Computed values

interstitial H in amorphous In-Ga-Zn oxide (In:Ga:Zn = 2:2:1), mean over samples, Fermi level at the conduction band minimum, against ½H2 by HISS (remark: a learned potential made the glass; the activation energy is too high, to judge by measurements) -> sum of the lowest formation energy and the long-range migration barrier, charge +1 0.60 eV
H_i in amorphous SnO₂, 156-atom model no. 5, EF = E_CBM, chemical potential from ½H₂ by DD-PBE0 (remark: a learned potential made the glass; the activation energy is too high, to judge by measurements on In-Ga-Zn oxides) -> sum of the lowest formation energy and the long-range migration barrier, charge +1 -0.22 eV
hydrogen interstitial (H_i) in a-InGaZnO₄ quenched at a rate of 270 K/ps, mean over samples, Fermi level at the conduction band minimum, against ½H₂ by HSE06 (relaxed in HSE06) (remark: a learned potential made the glass; the activation energy is too high, to judge by measurements) -> sum of the lowest formation energy and the long-range migration barrier, charge +1 0.25 eV
H interstitial in an amorphous Ga-Zn mixed oxide (Ga:Zn = 1:1 by moles of metal), 162-atom model no. 4, EF = E_CBM, chemical potential from ½H₂ by DFT (r2SCAN) (remark: a learned potential made the glass; the activation energy is too high, to judge by measurements) -> sum of the lowest formation energy and the long-range migration barrier, charge +1 0.50 eV
H interstitial in an amorphous In-Ti mixed oxide (In:Ti = 5:1 by moles of metal), 155-atom model no. 6, EF = E_CBM, chemical potential from ½H₂ by HSE06 (relaxed in HSE06) (remark: a learned potential made the glass; the activation energy is too high, to judge by measurements on In-Ga-Zn oxides) -> sum of the lowest formation energy and the long-range migration barrier, charge +1 0.25 eV
H interstitial in an amorphous Sn-Zn mixed oxide (Sn:Zn = 1:2 by moles of metal), 154-atom model no. 5, EF = E_CBM, chemical potential from ½H₂ by DFT (r2SCAN) (remark: a learned potential made the glass; the activation energy is too high, to judge by measurements on In-Ga-Zn oxides) -> sum of the lowest formation energy and the long-range migration barrier, charge +1 -0.07 eV
H interstitial in amorphous In-Sn-Zn-O (In:Sn:Zn = 1:1:1), 150-atom model no. 3, EF = E_CBM, chemical potential from ½H₂ by hybrid DFT (HSE06) (remark: a learned potential made the glass; the activation energy is too high, to judge by measurements on In-Ga-Zn oxides) -> sum of the lowest formation energy and the long-range migration barrier, charge +1 -0.19 eV
H interstitial in amorphous In-Ga-Zn-O (In:Ga:Zn = 5:1:3), 168-atom model no. 5, EF = E_CBM, chemical potential from ½H₂ by DD-PBE0 (remark: a learned potential made the glass; the activation energy is too high, to judge by measurements) -> sum of the lowest formation energy and the long-range migration barrier, charge +1 0.27 eV